GB diffusion of Ag in fcc Au, Σ9 (221)[1-10] symmetric tilt boundary was studied in r2SCAN (remark: this method missed its lab check), where its diffusion activation energy along [1-10], including any defect formation equals 0.82 eV and its diffusion activation energy along [11-4], including any defect formation equals 0.92 eV. Within RPBE, migration of H along a Σ3 [1-10](112) symmetric tilt grain boundary in fcc-Rh (remark: the same calculation in r2SCAN missed its lab check) is found to have a diffusion activation energy along [1-10], including any defect formation of 0.06 eV, a diffusion activation energy along [11-1], including any defect formation of 0.57 eV, an activation energy difference relative to bulk diffusion, along the easiest direction of -0.31 eV and a difference between grain-boundary and bulk activation energies plus segregation energy (lowest-barrier direction) of -0.53 eV. Ni grain-boundary diffusion in fcc Al along the Σ5 (210)[001] symmetric tilt boundary was studied in RPBE (remark: the same calculation in r2SCAN missed its lab check), where its diffusion activation energy along [001], including any defect formation equals 0.95 eV, its diffusion activation energy along [1-20], including any defect formation equals 1.04 eV, its activation energy difference relative to bulk diffusion, along the easiest direction equals -0.49 eV and its difference between grain-boundary and bulk activation energies plus segregation energy (lowest-barrier direction) equals -1.33 eV. Within PBEsol, Mo self-diffusion along the Σ9 (114)[1-10] symmetric tilt grain boundary in bcc Mo (remark: the same calculation in r2SCAN missed its lab check) is found to have a diffusion activation energy along [1-10], including any defect formation of 1.99 eV, a diffusion activation energy along [22-1], including any defect formation of 2.33 eV and an activation energy difference relative to bulk diffusion, along the easiest direction of -2.23 eV. Within PBEsol, Ru self-diffusion along the (21-31) twin boundary in hcp Ru (remark: the same calculation in r2SCAN missed its lab check) is found to have a diffusion activation energy along [-12-1-3], including any defect formation of 2.37 eV, an activation energy including any defect formation (in the plane, perpendicular to [-12-1-3]) of 2.37 eV and an activation energy difference relative to bulk diffusion, along the easiest direction of -3.20 eV. GB diffusion of As in fcc Cu, Σ9 (221)[1-10] symmetric tilt boundary was studied in PBEsol (remark: the same calculation in r2SCAN missed its lab check), where its diffusion activation energy along [1-10], including any defect formation equals 0.99 eV, its diffusion activation energy along [11-4], including any defect formation equals 1.10 eV, its activation energy difference relative to bulk diffusion, along the easiest direction equals -0.78 eV and its difference between grain-boundary and bulk activation energies plus segregation energy (lowest-barrier direction) equals -1.19 eV. Within r2SCAN, Ag self-diffusion along the Σ17 (410)[001] symmetric tilt grain boundary in fcc Ag (remark: this method missed its lab check) is found to have a diffusion activation energy along [001], including any defect formation of 0.20 eV and a diffusion activation energy along [1-40], including any defect formation of 0.77 eV.